Calculated properties

## Ca2SnGe2 (P4/mbm), Sb substituting for Ge, 25% Sb
r2SCAN results
density of states within about 0.4 eV of the Fermi level: 0.302 states/eV per atom

## YCI, substitutional N on the C site in a sheet, 25% N substitution
WC results
remark: doubtful
work function: 4.3 eV

## Mg2CdHg2S2Te3 (Cm), (010) facet, d_slab = 6.5 Å
LDA results
surface energy: 0.4 J/m²

## lanthanum yttrium oxide (P3m1), (11-20) facet, d_slab = 5.7 Å
HSE06@PBE results
theoretical band gap: 3.9 eV